C15 ZrW2 (311) surface by r2SCAN meta-GGA → work function 3.93 eV